formula, space group, functional, result
C14 Laves phase ThTc2, -, r2SCAN meta-GGA, EFG tensor eigenvalue Vzz for Th -28.2 ×10²¹ V/m²; asymmetry parameter η of the Th EFG tensor 0.00; absolute value of the nuclear quadrupole coupling constant of thorium 2118 MHz; highest ν_NQR(Th) 636 MHz
Hf4Ir3Pd, Pm, r2SCAN meta-GGA, ρ × λ (worst axis) 18.1 ×10⁻¹⁶ Ω m²
Fe1 O6 Sb1 Zn2, R3, r2SCAN+U, average Bader volume of Zn 9.2 Å^3; average Bader volume of Fe 7.7 Å^3; average Bader volume of Sb 8.9 Å^3; average Bader volume of O 11.9 Å^3
As2 Co1 Ni1 S2, P21, r2SCAN meta-GGA, μ_Ni 0.61 μ_B; μ_Co 0.44 μ_B